Task: estimate the r²SCAN result for ordered In₀.₇₅Al₀.₂₅As₀.₅Sb₀.₅ in No. 156 ([0001] axis strained uniaxially by +2%).
Answer: lowest optical phonon at the zone centre (negative if imaginary) 30.34 cm⁻¹

Task: estimate the GGA-PBEsol result for ordered Sn₀.₅Ge₀.₂₅Si₀.₂₅ in No. 156.
Answer: volume 28 Å³/atom

Q: What does HSE give for Ge3STe2 in Cm?
A: The calculated band gap is 0.8 eV.

Q: What does r²SCAN give for CaInAlCl₄F₂ in No. 5?
A: The mean distance from F to its nearest neighbour is 1.761 Å and the mean distance from Cl to its nearest neighbour is 2.372 Å.

As measured, SnTe (rock salt) has a band gap of 0.18 eV (300 K, direct).
Q: What does HSE give for SnTe in No. 62?
A: The calculated band gap is 0.7 eV.

Q: What does HISS+SOC give for ordered Ge₀.₇₅Si₀.₂₅ in No. 187?
A: The calculated band gap is 0.9 eV.

Task: estimate the DFT-LDA result for MnFe₃Au₂C₂ in No. 6 (remark: doubtful: it includes the strain energy of another functional's geometry).
Answer: energy of mixing from Mn2AuC and Fe2AuC in the R-3m structure -5.785 meV/atom

Task: estimate the AM05 result for Zr₂TiAuN in No. 123.
Answer: density of states within about 0.2 eV of the Fermi level 0.754 states/eV per atom, spin polarisation near the Fermi level 6.93 % and largest spin moment on one atom 0.359 μB